First-principles data

Calculations on the Sc_Hf-Sc_Hf complex in monoclinic HfO₂ in P2₁/c, #14 (global-minimum configuration found for each charge state) with hybrid DFT (HSE06) (remark: the pair may not be bound; not checked against measurements) yield a change in formation energy at a hydrostatic volume change of -1.5% (charge -2, Fermi level at the valence band top) of 49 meV, a change in formation energy at a hydrostatic volume change of +1.5% (charge -2, Fermi level at the valence band top) of -20 meV, a change in formation energy at -2% biaxial strain in the (001) plane (charge -2, Fermi level at the valence band top) of 205 meV, a change in formation energy at +2% biaxial strain in the (001) plane (charge -2, Fermi level at the valence band top) of -138 meV, a change in formation energy at -1% strain under uniaxial stress along [100] (charge -2, Fermi level at the valence band top) of 88 meV and a change in formation energy at +1% strain under uniaxial stress along [100] (charge -2, Fermi level at the valence band top) of -85 meV. With hybrid DFT (HSE06), we obtain for the Ca_Al-Cl_O complex in alpha-Al₂O₃ (global-minimum configuration found for each charge state) (remark: the supercell may bias an open shell's anisotropy; not checked against measurements) a change in formation energy at a hydrostatic volume change of -1.5% (charge +2, Fermi level at the valence band top) of 586 meV, a change in formation energy at a hydrostatic volume change of +1.5% (charge +2, Fermi level at the valence band top) of -580 meV, a change in formation energy at -2% biaxial strain in the (001) plane (charge +2, Fermi level at the valence band top) of 1364 meV, a change in formation energy at +2% biaxial strain in the (001) plane (charge +2, Fermi level at the valence band top) of -928 meV, a change in formation energy at -1% strain under uniaxial stress along [100] in the most favourable orientation (charge +2, Fermi level at the valence band top) of 174 meV and a change in formation energy at +1% strain under uniaxial stress along [100] in the most favourable orientation (charge +2, Fermi level at the valence band top) of -207 meV. With hybrid DFT (HSE06), we obtain for the Be_Ga-C_O complex in beta-Ga₂O₃ in C2/m, #12 (global-minimum configuration found for each charge state) (remark: not checked against measurements) a change in formation energy at a hydrostatic volume change of -1.5% (charge +1, Fermi level at the valence band top) of 64 meV, a change in formation energy at a hydrostatic volume change of +1.5% (charge +1, Fermi level at the valence band top) of -76 meV, a change in formation energy at -2% biaxial strain in the (001) plane (charge +1, Fermi level at the valence band top) of 18 meV, a change in formation energy at +2% biaxial strain in the (001) plane (charge +1, Fermi level at the valence band top) of -17 meV, a change in formation energy at -1% strain under uniaxial stress along [100] (charge +1, Fermi level at the valence band top) of 4 meV and a change in formation energy at +1% strain under uniaxial stress along [100] (charge +1, Fermi level at the valence band top) of -9 meV. With hybrid DFT (HSE06), we obtain for the Mg_Si-Kᵢ complex in alpha-quartz O₂Si (global-minimum configuration found for each charge state) (remark: the supercell may bias an open shell's anisotropy; depends on the cell's size; not checked against measurements) a change in formation energy at a hydrostatic volume change of -1.5% (charge 0) of 146 meV, a change in formation energy at a hydrostatic volume change of +1.5% (charge 0) of -134 meV, a change in formation energy at -2% biaxial strain in the (001) plane (charge 0) of 460 meV, a change in formation energy at -1% strain under uniaxial stress along [100] in the most favourable orientation (charge 0) of 41 meV and a change in formation energy at +1% strain under uniaxial stress along [100] in the most favourable orientation (charge 0) of -155 meV. Calculations on the Al_Y-F_O complex in cubic O₃Y₂ in Ia3̄, #206 (global-minimum configuration found for each charge state) with hybrid DFT (HSE06) (remark: not checked against measurements) yield a change in formation energy at a hydrostatic volume change of -1.5% (charge -1, Fermi level at the valence band top) of 25 meV, a change in formation energy at a hydrostatic volume change of +1.5% (charge -1, Fermi level at the valence band top) of -34 meV, a change in formation energy at -2% biaxial strain in the (001) plane in the most favourable orientation (charge -1, Fermi level at the valence band top) of -52 meV, a change in formation energy at +2% biaxial strain in the (001) plane in the most favourable orientation (charge -1, Fermi level at the valence band top) of -139 meV, a change in formation energy at -1% strain under uniaxial stress along [110] in the most favourable orientation (charge -1, Fermi level at the valence band top) of -70 meV and a change in formation energy at +1% strain under uniaxial stress along [110] in the most favourable orientation (charge -1, Fermi level at the valence band top) of -82 meV.